| Compound | Symmetry | Theory | Remark | Computed energy difference ΔE (absorption onset minus band gap) [eV] | Threshold energy for direct absorption of 10 per micrometer [eV] | Direct absorption coefficient at 589 nm [per μm] | Ideal PCE at 0.5 μm absorber thickness (direct transitions only) [%] |
|---|---|---|---|---|---|---|---|
| NaSr2LaS4 | P2/m, #10 | r2SCAN+rVV10 shifted to the HSE06 gap | - | 0.81 | 3.70 | 0.00 | 2.5 |
| CsCrI3 | Pbcn | r2SCAN+U+rVV10 shifted to the HSE06 gap | - | 0.04 | 2.45 | 0.00 | 8.6 |
| AgCuO2 | P21/c, #14 | r2SCAN shifted to the HSE06 gap | - | 0.40 | 1.37 | 35 | 21.1 |
| DyLuCu2O2Se2 | P4mm | r2SCAN shifted to the HSE06 gap | 4f levels left out | 0.05 | 3.51 | 0.00 | 14.9 |
| HgCrBr3 | R-3, #148 | r2SCAN+U+rVV10 shifted to the HSE06 gap | - | 0.11 | 2.04 | 9.1 | 23.4 |
| Rb2Li2TiSe4 | P42/mcm, #132 | r2SCAN+rVV10 shifted to the HSE06 gap | - | 0.46 | 3.32 | 0.00 | 3.3 |
| CrPaRuO6 | P-31c | r2SCAN+U shifted to the HSE06 gap | - | 0.06 | 1.79 | 34 | 24.6 |
| InS | C2/m, #12 | r2SCAN+rVV10 shifted to the HSE06 gap | - | 0.52 | 2.51 | 0.00 | 12.0 |
| Y3Ag3ZrTe8 | R-3m, #166 | r2SCAN+rVV10 shifted to the HSE06 gap | - | 0.39 | 1.95 | 25 | 21.8 |
| Li4MnRhO6 | C2, #5 | r2SCAN+U shifted to the HSE06 gap | - | 0.02 | 2.12 | 9.0 | 23.8 |
| SrPbBi2TiNb2O12 | I4mm, #107 | r2SCAN shifted to the HSE06 gap | - | 1.46 | 4.35 | 0.00 | 0.3 |
| K2UWO6 | I4/mmm, #139 | r2SCAN+U shifted to the HSE06 gap | - | 0.17 | 2.03 | 14 | 26.6 |